rev-vdW-DF2 predicts that solid Nd(iPr-guan)3 (molecular crystal, space group C2/c, 4 formula units per primitive cell) has a mean Nd-N bond length of 2.489 Å, a shortest intermolecular H-H contact of 2.22 Å, a shortest intermolecular C-H contact of 2.79 Å and a shortest intermolecular C-C contact of 3.54 Å.